According to r2SCAN on HSE06 geometries, Ru$_\text{Ga}$ in α-gallium mononitride (charge +2, spin 1/2, about Cs symmetry, nucleus: Ga with 4 N at 1.92 to 2.07 Å, 3.19 Å from the atom with the most spin) (remark: the isotropic part lacks core polarization; in a test radical the isotropic part was over 25% off the all-electron value) has a Fermi contact term for ⁶⁹Ga of 46.4 MHz and a dipolar hyperfine coupling T(⁶⁹Ga) (A∥ = A$_{iso}$ + 2T) of 7.95 MHz. At the DD-PBE0 on HSE06 geometries level, Mg on Ga's site next to N on O's site in β-Ga2O3 [C2/m] (charge +3, spin 1/2, on the O site with 3 Ga at a mean 1.91 Å and the Ga site with 6 O at a mean 2.00 Å, about C1 symmetry, nucleus: Ga with 6 O at 1.89 to 2.25 Å, 3.01 Å from the atom with the most spin) (remark: the isotropic part lacks core polarization) shows a Fermi contact term for ⁶⁹Ga of 7.32 MHz and a dipolar hyperfine coupling T(⁶⁹Ga) (A∥ = A$_{iso}$ + 2T) of 1.00 MHz.